{"formula": "Cl|Si2Ge2|CN at +1% strain with 6×10¹² electrons per cm²", "xc": "LDA (rigid bands)", "energy-gap Stark shift [meV]": -123}
{"formula": "TiN: the TiN(001) surface with 3 O added, structure 94b1f8", "xc": "PBEsol", "ΔE vs. initial structure [eV]": -0.89}
{"formula": "indium arsenate", "sg": "P2_1/c", "xc": "r2SCAN+rVV10", "ΔHf [eV atom⁻¹]": -1.6, "experimental value": "InAsO4 (phase not stated): formation enthalpy = -233.8 kcal/mol, or -1.69 eV/atom (298 K)"}
{"formula": "strained Ge(111) (−1%) functionalized with ⅔ monolayer of H and ⅓ monolayer of Sb", "xc": "LDA", "remark": "counted from the hydrogen-terminated face", "surface stress change [N/m]": -0.249}